{"formula": "Au3BiTe4", "sg": "C2/m", "xc": "r2SCAN", "mean bond length between the Au site and its 6 nearest neighbours [Å]": 3.017}